* freestanding (011)-oriented monoclinic HfO₂ (P21/c) thin film with a thickness of 8 cation layers, double-sided HF adsorption, 1 per side per 37 Å² cell: r²SCAN+rVV10 (remark: not checked against measurements) layer-averaged cation Bader charge (cation layer 1 from the surface, mean of top and bottom) 2.65 e, layer-averaged cation Bader charge (cation layer 2 from the surface, mean of top and bottom) 2.65 e, layer-averaged cation Bader charge (cation layer 3 from the surface, mean of top and bottom) 2.65 e, layer-averaged cation Bader charge (cation layer 4 from the surface, mean of top and bottom) 2.65 e
* CH₂C_ads → CH₂_ads + C_ads step on Si-terminated TiSi₂(111) with the C54 structure: harmonic transition-state theory on optB88-vdW//rev-vdW-DF2 (remark: the same calculation in rev-vdW-DF2 missed its lab check on barriers; the surface itself rearranges) 300 °C reverse rate constant per site at unit coverages, log10(k/s⁻¹) 2.6
* EtI adsorbed on bare θ-TaN(0001), ending in Ta, coverage 1.12 per nm², reacted: split into C2H4 (on Ta), I (on Ta) and H (on Ta), 1 C-H and 1 I-C bonds opened: r²SCAN+rVV10 (remark: this method missed its lab check; the surface is metastable, as it has a lower form; other products may be lower) reactive chemisorption energy, gas-phase reference (negative = exothermic) -6.19 eV
* ZrO₂:Y,F (antipolar Pbca, Y = 3.12% of cations, F = 1.56% of anions), stress-free, Zr₃₁YO₆₃F SQS supercell, one configuration: r²SCAN+rVV10 (remark: not checked against measurements) shortest cell edge in the pseudocubic setting 5.042 Å, intermediate pseudocubic lattice parameter 5.096 Å, largest pseudocubic lattice parameter 5.267 Å
* CuAu-type In₀.₅Ga₀.₅As, vacancy-assisted diffusion of substitutional Sb on As sites, an ordered alloy, path: the lowest for long-range travel, charge +1: HSE06 hybrid DFT (remark: not checked against measurements) Em 2.70 eV
* CHCCHO* → CHCCH* + O* on Cu(111): RPBE//rev-vdW-DF2 (remark: not checked against measurements) energy of reaction with all species adsorbed separately 0.95 eV
* the gas-phase dissociative ionization e⁻ + W(NtBu)2(NMe2)2 → W(NtBu)2(NMe2) + NMe2⁺ + 2 e⁻: ωB97M-V//ωB97X-D3(BJ) (remark: not checked against measurements; a ground state's spin is unsure; the ion is taken intact, though it has a lower isomer) reaction threshold energy from thermochemistry at 0 K 12.44 eV
* ZnO:S (wurtzite, 4.17% of anion sites substituted), Zn₄₈O₄₆S₂ supercell, zero stress: GGA-PBEsol (remark: the same calculation in r2SCAN+rVV10 missed its lab check) ion-clamped dielectric constant perpendicular to c 5.31, ion-clamped dielectric constant parallel to c 5.41
* homogeneous gas reaction NbF₅ + SiF₂ → Nb(SiF₃)F₄ (bond insertion): CCSD(T)//ωB97X-D3(BJ) (remark: the same calculation in ωB97M-V missed its lab check on transition metals' reaction enthalpies) 298 K reaction enthalpy -113.2 kJ/mol
* α-cristobalite SiO2(101) with 4.9 single silanols per nm², etch step (*O)3Ti(OH) + HF(g) → (*O)3TiF + H2O(g) (HF replacing OH; Ti in place of the reacting Si atom), 1.63 nm² cell: rev-vdW-DF2//r²SCAN+rVV10 (remark: not checked against measurements; a lower adsorbed state, with the proton already passed, may exist) ΔE_ads prior to reaction (< 0 when bound) -0.62 eV
* BN (space group F-43m), C on N's site, charge 0, spin 1/2, about C3v symmetry, nucleus: N with 4 B at 1.56 to 1.59 Å, 2.5 Å from the atom with the most spin, mean of 3 alike: DD-PBE0 on HSE06 geometries ¹⁴N Fermi contact hyperfine constant 6.55 MHz, ¹⁴N anisotropic hyperfine constant b (A∥ = a + 2b) 3.22 MHz, ¹⁴N quadrupole coupling constant e²qQ/h 0.31 MHz, Voronoi atomic spin population ρ 0.051 electrons
* clean Si(001)-(2×1) capped with a single atomic layer of Ge, reaction C (adatom) + Ge (top layer) → C (top layer) + Ge (adatom) (an adatom's exchange into the top layer), A = 2.36 nm² per surface cell: RPBE//r²SCAN+rVV10 (remark: not checked against measurements) ΔE_rxn -1.18 eV, reaction energy for forming the product at the most favourable site found -1.42 eV
* process e⁻ + WF₅(NCO) → WF₅ + NCO⁻ (dissociative attachment, gas phase): PBE0-D3(BJ)//ωB97X-D3(BJ) (remark: not checked against measurements) reaction threshold energy from thermochemistry at 0 K 0.37 eV
* 3C-SiC (space group F4̄3m, No. 216), Rh_C defect, net charge +1 per defect, number density 1 x 10^20/cm^3, scattering by free charge carriers excluded: PBEsol (partly with r²SCAN force constants) + T-matrix and Boltzmann transport (remark: the same calculation in r2SCAN missed its lab check on dopants that give free carriers; the defect's scattering is probably a little low; may not be converged in the phonon mesh; from a small supercell, whose images affect the defect strongly) 300 K lattice thermal conductivity with phonon MFPs boundary-limited to 20 nm 29.1 W/mK, 300 K lattice thermal conductivity with phonon MFPs boundary-limited to 100 nm 65.2 W/mK, 300 K lattice thermal conductivity with phonon MFPs boundary-limited to 1000 nm 112 W/mK
* the gas-phase dissociation SeH(CF3)⁻ → Se(CF3) + H⁻: ωB97M-V//ωB97X-D3(BJ) (remark: not checked against measurements) ΔE_diss(0 K) 2.67 eV
* otherwise hydrogen-terminated Si(001)-2×1 surface, reaction Al(CH3)3(g) → Al(CH3)2* + CH3* (dissociative adsorption) at the two atoms of one dimer (bare Si and bare Si), in-plane supercell area of 2.36 nm²: r²SCAN+rVV10 (remark: not checked against measurements) ΔE_ads of the pre-reaction complex (negative when bound) -0.87 eV, ΔE from reactants at infinite separation to product -2.73 eV